First-principles data

## InGaAl2O6 (space group Cm)
PBE results
mean electron mass: 0.28 m_e

## PdNi$_2$ (space group P-3m1), Pd$_{\mathrm{Ni}}$ (q = 0), calculated in a cell of 27 atoms
PBEsol results
mean outward shift of the defect site's first shell of neighbours: 0.041 Å
largest shift of a host atom: 0.077 Å